DFT (r2SCAN) run on Cu3Au-type Cu3Pd finished: lattice constant a = 3.672 Å [expt.: a = 3.65 Å (L1_2)]
DFT-PBEsol run on polar orthorhombic (Pca21) Hf0.75Zr0.25O2 with La on 12.5% of the cation sites and compensating vacancies on 3.12% of the O sites, stress-free, one quasi-random Hf21Zr7La4O62 cell (remark: not checked against measurements) finished: lattice constant a = 5.274 Å, lattice constant b = 5.098 Å, lattice constant c = 5.143 Å
DFT (LDA) run on layer-ordered wurtzite GaN with Sc on 16.7% of cation sites, filling one basal plane after the next adjacent one, no applied stress or strain, modeled with a Ga40Sc8N48 cell finished: lattice constant a = 3.200 Å, lattice constant c = 5.192 Å
DFT (LDA) run on rutile TiO2 with 2 Al for Ti and 1 O vacancy in 16 formula units, lowest arrangement found, (101) film strained 50% of the way to the lattice of IrO2, space group Cm, the ideal rutile cell's axes (remark: not checked against measurements; the rutile cell can't hold a distortion that may lower it; functionals give different space groups; for one orientation of the dopants) finished: lattice constant a = 4.562 Å, lattice constant b = 4.488 Å, lattice constant c = 2.916 Å, volume per formula unit = 29.85 Å³, largest deviation of a cell angle from 90° = 1.0 degrees